When Ac4Cu3AgO4SeS3 (space group Cm, #8) is calculated with HSE06, the energy of mixing from Ac4Cu4O4SeS3 and Ac4Ag4O4SeS3 in the I4mm structure is 9.436 meV/atom.